Computed values

When F on O's site next to Li on Ga's site in β-Ga2O3 (C2/m) (charge +2, spin 3/2, on the Ga site with 4 O at a mean 1.84 Å and the O site with 4 Ga at a mean 2.01 Å, about Cs symmetry, nucleus: Ga with 4 O at 1.82 to 1.89 Å, 3.55 Å from the atom with the most spin, mean of 2 alike) is calculated with HSE06 (remark: the ground state is unsure), the quadrupole coupling eQVzz/h of ⁶⁹Ga is 25.3 MHz, the field-gradient asymmetry η is 0.80, the net spin on the atom (in its Voronoi cell) is -0.006 electrons, the net s spin on the atom (in its PAW sphere) is -0.005 electrons, the net p spin on the atom (in its PAW sphere) is -0.010 electrons and the net d spin on the atom (in its PAW sphere) is 0.004 electrons. When Mn on Ga's site next to a vacancy of Ga in wurtzite GaN (P63mc) (charge -3, spin 2, about Cs symmetry, nucleus: Ga with 4 N at 1.87 to 1.97 Å, 3.14 Å from the atom with the most spin, mean of 2 alike) is calculated with PBEsol on HSE06 geometries (remark: may be spin-contaminated), the quadrupole coupling eQVzz/h of ⁶⁹Ga is -20.7 MHz and the net spin on the atom (in its Voronoi cell) is 0.021 electrons.